Within MACE-MPA-0+D3(BJ) (machine-learned potential), Bi2InS4Cl in C2/m is found to have a V/N of 22.7 Å³/atom.